{"formula": "rhombohedral In₃Al₂N₂P₃", "sg": "R3m, #160", "case": "(112̄0) surface plane, 7.6 Å thick film", "xc": "HSE06 hybrid DFT", "remark": "doubtful: the run may have ended in a false, metastable or unconverged electronic or spin state", "E_vac − E_VBM [eV]": 5.80}
{"formula": "rhombohedral LaYP₂", "sg": "R3̄m, #166", "xc": "MS-PBEl", "theoretical E_g [eV]": 0.00}
{"formula": "tetragonal Pb₄GeTe₅", "sg": "I4, #79", "case": "(110) surface plane, 14.2 Å thick film", "xc": "HSEsol", "theoretical E_g [eV]": 1.55}
{"formula": "Ti2CN", "sg": "P3m1", "xc": "DFT-LDA", "mean density of states in a window of roughly ±0.4 eV centred on E_F [states/eV per atom]": 0.313}
{"formula": "tetragonal ordered Ta₅Ge₂.₅Si₀.₅", "sg": "I422, #97", "case": "Ga-for-Ge substitution (GaGe) (9-fold site), dopant: Ga, 20%", "xc": "WC", "mean density of states in a window of roughly ±0.4 eV centred on E_F [states/eV per atom]": 0.322}
{"formula": "orthorhombic BaZnTe₂O₇", "sg": "Ama2, #40", "case": "I-for-Te substitution (ITe) (6-fold site), sublattice concentration 1/8", "xc": "r2SCAN meta-GGA", "a-axis lattice constant [Å]": 5.605, "unit-cell parameter b [Å]": 15.38, "c [Å]": 7.314, "average bond length at the dopant site (6 nearest neighbors) [Å]": 2.028, "lattice volume change on a per-atom basis [%]": 0.530}
{"formula": "monoclinic Mo₂ReSSe₅", "sg": "Cm, #8", "case": "freestanding sheet, 1L", "xc": "BEEF-vdW", "remark": "doubtful: it includes the strain energy of another functional's geometry", "E_f [eV/atom]": -0.43}
{"formula": "triclinic bismuth orthoniobate", "case": "Fe-for-Bi substitution (FeBi) (7-fold site), sublattice concentration 1/4", "xc": "HSE06 hybrid DFT", "a-axis lattice constant [Å]": 5.427, "unit-cell parameter b [Å]": 7.631, "c [Å]": 8.064, "average bond length at the dopant site (7 nearest neighbors) [Å]": 2.334, "lattice volume change on a per-atom basis [%]": -1.820}
{"formula": "rhombohedral La₄InGa₂", "sg": "R3̄m, #166", "case": "(101̄1) surface plane, 8.9 Å thick film", "xc": "HSE06 hybrid DFT", "E_vac − E_F [eV]": 2.86}
{"formula": "In4Se3S", "case": "sheet", "xc": "r2SCAN meta-GGA", "remark": "doubtful", "E_vac − E_VBM [eV]": 6.33}
{"formula": "tetragonal MgZrRuRh", "sg": "P4mm, #99", "case": "neutral Zr antisite on the Rh site (ZrRh), 32 atoms per supercell, pure elements as reference", "xc": "SevenNet-0 (machine-learned potential)", "defect formation enthalpy ΔH_f [eV]": 2.33}
{"formula": "orthorhombic NbWMo₂Si₂Ge₆", "sg": "Imm2, #44", "xc": "SevenNet-l3i5 (machine-learned potential)", "V/N [Å^3/atom]": 15.1}
{"formula": "triclinic Cu₂ZnSiSSe₃", "sg": "P1, #1", "case": "neutral Se vacancy (VSe) (site 1 of 2), 40 atoms per supercell, pure elements as reference", "xc": "MACE-MPA-0 (machine-learned potential)", "defect formation enthalpy ΔH_f [eV]": 2.46}
{"formula": "tetragonal LaCr₂Si₂C", "sg": "P4/mmm, #123", "case": "neutral O interstitial (Oᵢ), 24 atoms per supercell, pure elements as reference", "xc": "r2SCAN meta-GGA", "remark": "doubtful: the cells may be in different spin or electronic states, so their differences needn't come from the stated change", "defect formation enthalpy ΔH_f [eV]": -3.05}
{"formula": "tetragonal LaScP", "sg": "I4/mmm, #139", "case": "(100) surface plane, 4.2 Å thick film", "xc": "HISS+SOC", "theoretical E_g [eV]": 0.00}
{"formula": "rhombohedral Hf₄Ti₃CN₆", "sg": "R3m, #160", "xc": "PET-OMAD-S (machine-learned potential)", "elastic stiffness c44 [GPa]": 193.0, "Poisson's ratio (Hill)": 0.238}